forsterite (Mg2SiO4) (space group No. 62), -0.75% uniaxial strain along [100]
functional: DFT (PBE)
electron effective mass m*: 0.41 m₀